Computed values

When CHNC adsorbed on the Ru(10-11) surface is calculated with optB88-vdW//rev-vdW-DF2 (remark: the same calculation in rev-vdW-DF2 missed its lab check), the formation energy E_f with respect to gaseous CH4, NH3 and H2 is 2.70 eV.
We ran DD-r2SCAN on silicon-site cadmium in β-Si3N4 (net spin 2 μB at charge 0 and 1 μB at charge -1) (remark: the spin is unsure; such barriers missed their lab check, and real ones can be far lower) and found that its non-radiative hole-capture barrier by Marcus theory, starting from charge state -1 is 0.08 eV.
When substitutional aluminum in diamond (C) (net spin 2 μB at charge +1 and 1 μB at charge 0) is calculated with DD-r2SCAN (remark: such values missed their lab check), the full width at half maximum of the emission band at 0 K for electron capture at charge +1 is 0.37 eV.
When oxygen-site nitrogen in beta-Ga2O3 (threefold (two tetrahedral Ga neighbors) O site, charge -1, no free-carrier scattering, 1e20 defects/cm³) is calculated with PBEsol (partly with r2SCAN force constants) + T-matrix and Boltzmann transport (remark: the same calculation in r2SCAN missed its lab check on dopants that give free carriers; the defect's scattering is probably a little low), the mean defect scattering rate of 1.5 THz phonons is 0.27 ns⁻¹, the mean defect scattering rate of 2 THz phonons is 1.5 ns⁻¹, the mean defect scattering rate of 3 THz phonons is 4.6 ns⁻¹, the mean defect scattering rate of 4 THz phonons is 20 ns⁻¹ and the mean defect scattering rate of 6 THz phonons is 27 ns⁻¹.
We ran harmonic transition-state theory on optB88-vdW//rev-vdW-DF2 on the loss of one Cl atom from adsorbed SiH3Cl to the Mo(110) surface, leaving SiH3* and Cl* (remark: the same calculation in rev-vdW-DF2 missed its lab check on barriers; it probably has a faster way to split; the saddle is mainly another motion than the bond's breaking) and found that its log10 of the forward rate constant in s⁻¹ at 200 °C is 8.7, its log10 of the forward rate constant in s⁻¹ at 300 °C is 9.3, its log10 of the forward rate constant in s⁻¹ at 400 °C is 9.8, its common logarithm of the rate constant of the back reaction in s⁻¹ per site, at 300 °C and unit coverages is 0.7 and its log10 of the reactive sticking coefficient at 300 °C is 0.0.
When HCHO* dissociation to HCO* + H* on the NiSi(111) surface exposing both Ni and Si is calculated with optB88-vdW//rev-vdW-DF2 (remark: not checked against measurements), the energy change of the surface reaction, each species adsorbed on its own is -0.07 eV.
We ran LDA on r2SCAN+rVV10 geometries on a substrate-free film of 4 cation layers cut parallel to (001) from crystalline TiO2 of the α-PbO2 structure type (Pbcn) (indexed on a 4.5 × 5.5 × 4.9 Å cell, bare) (remark: not checked against measurements; these methods wrongly put other TiO2 phases below rutile) and found that its E − E_bulk(rutile, P42/mnm) is 520.7 meV per cation and its energy of the bulk counterpart above bulk rutile (P42/mnm) is -28.2 meV per cation.
We ran r²SCAN on the oxygen-hydrogen pair (O(C)–H(i)) in 4H-SiC (4H polytype, charge -1, C1 symmetry, local vibrational mode: the 4th highest of 4, an asymmetric Si-O-Si stretch) (remark: may lie within the host's longitudinal optical band) and found that its change in harmonic wavenumber when one silicon-28 atom 1.62 Å from the defect's oxygen is replaced by silicon-30 is -3.9 cm⁻¹.
We ran r2SCAN-D4//ωB97X-D3(BJ) on the gas-phase reaction Si(CH3)3(N(CH3)2) + SiH(OSiH3)3 → Si(CH3)3(Si(OSiH3)3) + HN(CH3)2 (second reactant: a molecular model of a hydride; surface modeled: silica) (remark: not checked against measurements) and found that its ΔH‡ (298 K, singlet path, vs. separated reactants) is 181.1 kJ/mol.
We ran HSE06 (relaxed in HSE06) + transition-state theory with r2SCAN prefactors on hydrogen interstitial (H_i) in a-In-Ga-Zn-O with In:Ga:Zn = 5:1:6 (remark: a learned potential made the glass; the activation energy is too high, to judge by measurements) and found that its standard deviation over samples of E_a for defect diffusion, charge state +1, T from 100 to 400 °C is 0.12 eV.
When Zn on In's site in free-standing monolayer InSe is calculated with r2SCAN+rVV10 + SOC (remark: such values missed their lab check), the (+/0) donor level above the valence band is 0.23 eV, the (+/0) donor level below the conduction band is 1.82 eV, the Fermi-level position of the +1/0 charge-state transition, with the vacuum level as zero is -6.01 eV, the (0/-) acceptor level above the valence band is 0.87 eV, the (0/-) acceptor level below the conduction band is 1.18 eV and the Fermi-level position of the 0/-1 charge-state transition, with the vacuum level as zero is -5.37 eV.
When aqueous [Pb(C2H2N3)(H2O)3]⁺ (distorted seesaw, singlet, ligand bound by 1 ring N; ligand, in any protonation state: 1,2,4-triazole) is calculated with B3LYP-D4/C-PCM with no outer waters, the bond length r(O-H) at the H bearing the most positive charge is 0.971 Å, the zero-point vibrational energy is 315.7 kJ/mol and the CN of Pb is 4.